Simulation summary

r2SCAN predicts that K2 Li2 O4 Zr1 (space group C2/m) has a hole effective mass at 4° from the a axis of 1.9 mₑ, a hole effective mass along [010] of 4.9 mₑ and a mh* (4° from c*) of 14 mₑ. r2SCAN gives Ba3ZrSn2O9 (space group P-3m1) a valence-band hole effective mass within the ab plane of 2.0 mₑ and a hole effective mass along the c axis of 2.0 mₑ. r2SCAN predicts that N3 Ni1 Sr1 (space group C2/m) has a hole effective mass along the a axis of 1.9 mₑ and a hole effective mass along [010] of 12 mₑ. r2SCAN gives Cu2 F5 (space group C2/c) a hole effective mass at 6° from the a axis of 1.1 mₑ, a hole effective mass along [010] of 12 mₑ and a mh* (6° from c*) of 17 mₑ. r²SCAN+rVV10 predicts that MgInAlSe4 (space group I-4) has a valence-band hole effective mass within the ab plane of 2.3 mₑ and a hole effective mass along the c axis of 2.5 mₑ. r2SCAN predicts that La2 O4 Sr1 (space group Cmcm) has a hole effective mass along the c axis of 0.84 mₑ, a hole effective mass along the a axis of 15 mₑ and a hole effective mass along [010] of 18 mₑ. r2SCAN gives Er2SiO4Se (space group Pbcm) a hole effective mass along [010] of 0.32 mₑ, a hole effective mass along the c axis of 16 mₑ and a hole effective mass along the a axis of 19 mₑ. r²SCAN+rVV10 gives Ga2 S2 Te2 Zn1 (space group P1) an effective mass of holes in a direction inclined at 20° to [01−1] of 0.24 mₑ, a hole effective mass at 2° from the a axis of 1.5 mₑ and a hole effective mass mh* at 17° from the b* axis of 7.2 mₑ. r2SCAN gives Ba1 O6 Sn1 Te1 (space group P-31c) a valence-band hole effective mass within the ab plane of 8.4 mₑ and a hole effective mass along the c axis of 4.3 mₑ. r²SCAN+rVV10 predicts that Cl5 Cs2 In3 (space group C2/m) has a hole effective mass along the c axis of 0.93 mₑ, a hole effective mass along [010] of 4.8 mₑ and a mh* (⊥ bc plane) of 5.0 mₑ. r2SCAN gives Cs1 F6 K3 Rb2 (space group C2/m) a hole effective mass along [010] of 4.4 mₑ and a hole effective mass along the c axis of 6.3 mₑ. r²SCAN+rVV10 gives Cl6 Mg2 Pb1 (space group P-31m) a valence-band hole effective mass within the ab plane of 2.0 mₑ and a hole effective mass along the c axis of 0.79 mₑ. r2SCAN predicts that Sr3Al3N5 (space group P-1) has an effective mass of holes at 8° to the c-axis of 1.4 mₑ, an effective mass of holes in a direction inclined at 20° to [110] of 4.7 mₑ and an effective mass of holes in a direction inclined at 19° to [1−10] of 5.7 mₑ. r2SCAN predicts that F6 In1 Na3 (space group R-3) has a valence-band hole effective mass within the ab plane of 23 mₑ and a hole effective mass along the c axis of 13 mₑ. r²SCAN+rVV10 gives Ni1 P1 Se3 (space group C2/m) a hole effective mass at 36° from the a* axis of 1.1 mₑ, a hole effective mass along [010] of 1.2 mₑ and an effective mass of holes at 36° to the c-axis of 4.2 mₑ. r2SCAN gives K1 Na1 P3 (space group Fmmm) a hole effective mass along the c axis of 0.47 mₑ, a hole effective mass along [010] of 0.63 mₑ and a hole effective mass along the a axis of 0.77 mₑ. r2SCAN gives Cl3 La2 O4 Ta1 (space group Pmmn) a hole effective mass along the a axis of 2.0 mₑ. r²SCAN+rVV10 gives C2H5CuINS (space group P31c) a valence-band hole effective mass within the ab plane of 17 mₑ and a hole effective mass along the c axis of 0.68 mₑ. r²SCAN+rVV10 predicts that Cs2 La2 Pa1 S6 (space group C2/m) has a hole effective mass along the a axis of 31 mₑ and a hole effective mass along [010] of 49 mₑ. r2SCAN gives Al1 Cd1 La3 S7 (space group P63) a valence-band hole effective mass within the ab plane of 2.8 mₑ and a hole effective mass along the c axis of 1.8 mₑ. r2SCAN gives H2 K1 S2 Tl1 (space group I4/m) a valence-band hole effective mass within the ab plane of 0.77 mₑ and a hole effective mass along the c axis of 1.0 mₑ. r²SCAN+rVV10 gives C3H5N5 (space group P21/c) a hole effective mass at 16° from the a axis of 5.5 mₑ, a mh* (16° from c*) of 18 mₑ and a hole effective mass along [010] of 27 mₑ. r²SCAN+U predicts that O5 P1 Rb1 V1 (space group P212121) has a hole effective mass along [010] of 22 mₑ. r2SCAN predicts that O3 Rb2 Th1 (space group C2/m) has a hole effective mass at 11° from the a* axis of 3.4 mₑ, a hole effective mass along [010] of 3.4 mₑ and an effective mass of holes at 11° to the c-axis of 5.7 mₑ.